Simulation summary

- gas-phase abstraction Rh(EtCp)(chd) + OH → Rh(cyclo[C(CHCH3)CHCHCHCH])(chd) + H2O, chd: 1,3-cyclohexadiene: ωB97M-V//ωB97X-D3(BJ) (remark: this method missed its lab check on transition metals' reaction enthalpies) ΔH_rxn at 298 K -115.9 kJ mol⁻¹, ΔGr at 1 bar and 100 °C -125.1 kJ mol⁻¹, ΔGr at 1 bar and 200 °C -127.5 kJ mol⁻¹, ΔGr at 1 bar and 300 °C -129.8 kJ mol⁻¹, ΔGr at 1 bar and 400 °C -132.1 kJ mol⁻¹